First-principles data

PBE+D3 gives rhombohedral ordered CdS₀.₅Te₀.₅ (R3m) an atomic volume of 29.5 Å^3/atom.
PBEsol predicts that orthorhombic SnPbSi₂O₈ (Pmmm) (with the lattice vectors of SnGeSi₂O₈) has a harmonic mean of the directional hole effective masses of 1.289 mₑ.
MACE-MPA-0 (machine-learned potential) predicts that Si3C2Ge (Imm2) has an atomic volume of 13.3 Å^3/atom.
LDA predicts that trigonal ordered Sn₀.₂₅Si₀.₇₅ (P3m1) (with the lattice vectors of GeSi₃) (remark: without LO-TO splitting) has a highest optical phonon frequency at Γ of 532 cm⁻¹.